Calculated properties

crystal; symmetry; system; method; remark; result
diffusion of the interstitial N along the coincidence interface of tetragonal WSi2(110) with Si-terminated 3C-SiC(111); -; 4:9 supercell match, relative rotation 0.2°, with the strain (-1.7% and -2.5%) applied to SiC; r2SCAN; "this method missed its lab check; an idealized interface"; "barrier height for diffusive migration along [1̄11] 1.97 eV; migration barrier in the plane, perpendicular to [1̄11] 1.97 eV; excess migration barrier over bulk for the easiest direction 1.08 eV; migration barrier in the easiest direction minus the bulk's, plus the segregation energy -3.08 eV"
amorphous SiO2 with 4.1 Si-CH3 per nm²; -; one impact of a neutral 50 eV Ar atom, incident along the normal, on a line that passes 0.98 Å from H 1.2 Å above the top and 1.54 Å from H 1.4 Å above the top, slab at 0 K, at the moment of the greatest force on the projectile; RPBE on r²SCAN geometries; "not checked against measurements; one trajectory, not a mean; a learned potential made the glass"; E_pot − E_pot(slab at rest, projectile at ∞) 11.25 eV
missing O atom with S added, near the boundary of amorphous HfO₂ on amorphous SiO₂; -; 1.2 Å deep in a-HfO₂, measured from interface 1; HSE06; one site in one model; "total spin moment in charge state +2 0.00 μ_B; nearest-neighbor distance of the S atom, to O, charge state +2 1.670 angstrom; IAO partial charge on S (charge state +2) 0.05 e"
wurtzite gallium mononitride; P6₃mc, No. 186; manganese–vacancy defect pair (Mn(Ga)–v(N)), charge +2, spin 3/2, about Cs symmetry, nucleus: Ga with 4 N at 1.93 to 1.95 Å, 3.24 Å from the atom with the most spin, mean of 2 alike; HSE06; may be spin-contaminated; "⁶⁹Ga quadrupole coupling constant -6.60 MHz; ηQ 0.50; local spin population from Voronoi analysis 0.013 electrons; local s-channel spin population (PAW-sphere projection) 0.004 electrons; p-projected spin magnetization within the atom's PAW sphere 0.007 electrons; Nd↑ − Nd↓ in the atom's PAW sphere 0.003 electrons"
Co; Fm-3m; in tension along [111], other stresses relaxed; PBEsol; -; small-strain Young's modulus 413 GPa
ZrSSe (Se-Zr-S from the bottom) on ZrS₂ bilayer with both layers on AbC sites; -; stacking order: bottom → top, anions: uppercase, in-plane lattices: strained to match; optB86b-vdW; "not checked against measurements; sensitive to the choice of valence shells"; interlayer separation measured between the facing planes of atoms 2.953 angstrom
clean (110) facet of GaSb; -; etch step CH3Cl(g) → CH3 (on 1 Sb) + Cl (on 1 Ga) (CH3Cl breaking its C-Cl bond), A_cell = 1.58 nm²; rev-vdW-DF2//r²SCAN+rVV10; not checked against measurements; "energy barrier from the adsorbed reactants to the transition state 0.49 eV; ETS (relative to separated reactants) 0.07 eV; Ea,rev 1.37 eV; overall barrier height (largest energy of any state relative to any preceding state) 0.49 eV"
amorphous In-Ga oxide (In:Ga = 1:5); -; "O atom (bonded to 1 In and 2 Ga; 3.45 Å from the defect) at an O vacancy holding one H (charge +1; as H on metal; the missing O was bonded to 1 In and 2 Ga; nearest metals Ga at 1.7 Å, In at 2.1 Å, Ga at 2.3 Å, Ga at 3.2 Å and Ga at 3.4 Å)"; LAK on r²SCAN geometries; "such values missed their lab check; a learned potential made the glass"; ¹⁷O quadrupole coupling constant (C_Q) 5.47 MHz
the reaction Al(N(CH3)2)2(hfac)* → Al(N(CH3)2)2* + hfac* on Al/Cu-terminated η2-CuAl(001) (axes b < c < a); -; hfac: hexafluoroacetylacetonate; rev-vdW-DF2; the barrier may be too low, as DFT didn't follow the whole path; "Al-O separation at the saddle point for the dissociating bond 2.69 angstrom; ν_imag of the transition state (magnitude, slab frozen) 50 1/cm; total net Bader charge of the adsorbed species in the TS geometry -2.22 e; ZPE correction to the forward barrier -0.02 eV"
beta-trisilicon tetranitride; P6₃/m, No. 176; cadmium replacing silicon (Cd(Si)), charge -1, spin 1/2, about Cs symmetry, nucleus: N with 3 Si at 1.74 to 1.77 Å, 2.87 Å from the atom with the most spin, mean of 2 alike; r²SCAN on HSE06 geometries; -; "quadrupolar coupling constant CQ for nitrogen-14 -1.62 MHz; local spin population from Voronoi analysis 0.072 electrons"
non-crystalline In-Zn oxide of metal composition In:Zn = 1:5; -; "O atom (of a hydroxyl; neighbours Zn at 1.97 Å (which has 5 O), Zn at 2.03 Å (5 O), Zn at 2.10 Å (5 O); H at 0.969 Å; 0.97 Å from the defect) at interstitial H (charge +1; as a hydroxyl; nearest metals Zn at 2.4 Å, Zn at 2.5 Å, Zn at 2.6 Å, Zn at 2.6 Å and Zn at 2.7 Å), spectral broadening 1 eV, measured ZnO peak used as the energy calibration standard"; LAK with a full core hole on r²SCAN geometries; "such values missed their lab check; a learned potential made the glass; includes a lasting rearrangement of the glass"; "O K-edge absorption onset at a cross section of 0.25 Mb 533.41 eV; center of mass of the O K-edge XAS spectrum between 528 and 548 eV 539.61 eV; location of the 1st of 2 maxima in the O K-edge absorption cross-section 536.6 eV; energy of the 2nd of 2 peaks in the O K-edge XANES 538.7 eV"
ZrN; Fm-3m; Rh on Zr's site, rich limits set by the pure elements or spontaneous vacancies, ignoring other compounds; PBEsol on r²SCAN geometries; not checked against measurements; "defect formation energy of dissolved Rh, Zr-rich chemical potentials, bulk Rh reference 4.38 eV; defect formation energy of dissolved Rh, N-rich chemical potentials, bulk Rh reference 1.41 eV"
F-covered GaAs(110) at a coverage of 13.3 F atoms/nm², starting from the clean surface; -; 1.35 nm² slab cell; r²SCAN+rVV10; "a rebuilt layer, which a real surface needn't reach; this method missed its lab check on level shifts"; surface-modification-induced change in vacuum level relative to the electrostatic potential at the slab center 1.71 eV
non-crystalline Ga-Zn oxide of metal composition Ga:Zn = 1:5; -; O atom (bonded to 4 Zn at 1.92 to 2.03 Å), quenched, defect-free, sample ID 3; LAK on r²SCAN geometries; "such values missed their lab check; a learned potential made the glass"; ¹⁷O quadrupole coupling constant (C_Q) 1.60 MHz
Ge(100)-(2×1), with one Br on each dimer atom; -; etch step (*Ge)2(*GeBr)GeBr + HF(g) → (*Ge)2GeBrF + *GeHBr (HF breaking the Ge-Ge dimer bond), 1.28 nm² cell; transition-state theory on HSE06-D3(BJ)//r²SCAN+rVV10 with a ωB97M-V cluster correction; r2SCAN+rVV10 missed its lab check on barriers; "log10 of the reaction rate per free site in s⁻¹ from the gas phase at 1 Torr and 25 °C -24.7; log10 of the reaction rate per free site in s⁻¹ from the gas phase at 1 Torr and 250 °C -12.8; log10 of the reaction rate per free site in s⁻¹ from the gas phase at 1 Torr and 600 °C -6.4; log10 of the elementary-step rate constant in s⁻¹ from the adsorbed state at T = 25 °C -17.9; log10 of the elementary-step rate constant in s⁻¹ from the adsorbed state at T = 250 °C -4.8"
non-crystalline In-Zn oxide of metal composition In:Zn = 1:3; -; "O atom (bonded to 1 In and 3 Zn; 2.51 Å from the defect) at an O vacancy with one H 2.1 Å away (charge -1; as H on metal; the missing O was bonded to 2 In and 2 Zn; the metals nearest to the vacant site are Zn at 1.7 Å, In at 2.0 Å, Zn at 2.3 Å, In at 2.6 Å and Zn at 2.6 Å)"; r2SCAN; "not checked against measurements; a learned potential made the glass; it may ionize in a larger cell; metals trap two of the electrons, and in HSE06 such forms are almost never as stable as charge +1; without the cell's charged background, about 0.2 eV higher per unit of positive charge; with the core hole its sign may differ"; "initial-state O 1s core-level shift (CLS) from the mean O binding energy in the defect-free film -0.50 eV; initial-state O 1s core-level binding energy shift relative to the same atom in the defect-free structure -0.36 eV"